First-principles data

r2SCAN gives Tl on Si's site at the 30° Shockley partial in Si (Fd-3m) (Burgers vector 1/6⟨112⟩, line along ⟨110⟩, glide plane (111), core structure: glide set, with its core atoms paired along the line, one defect per 15.4 Å of line) a distance from Tl to its nearest atom (in the bulk, charge -1) of 2.53 Å and a Löwdin charge of Tl (in the bulk, charge -1) of -0.22 e.